First-principles data

rev-vdW-DF2 predicts that the SiC/Mo(110) adsorption system has a shortest bond from adsorbate C to surface Mo of 2.06 Å, a shortest bond from adsorbate Si to surface Mo of 2.56 Å and a C-Si bond length within the adsorbate of 1.91 Å.